[ωB97X-D3(BJ)] gaseous RuH(CO)4⁺, singlet, cation of: tetracarbonylhydridoruthenium: charge on the Ru atom from Hirshfeld population analysis (HPA) = 0.39 e, charge on the H atom from Hirshfeld population analysis (HPA) = 0.00 e, Hirshfeld group charge per coordinated carbonyl = 0.15 e
[ωB97X-D3(BJ)] gaseous Ru(CO)4(NMe3), name: tetracarbonyl(trimethylamine)ruthenium: charge on the Ru atom from Hirshfeld population analysis (HPA) = 0.17 e, lowest Hirshfeld charge on any carbonyl ligand = -0.12 e, highest q_Hirshfeld among the carbonyl ligands = -0.05 e, Hirshfeld charge on the trimethylamine ligand = 0.23 e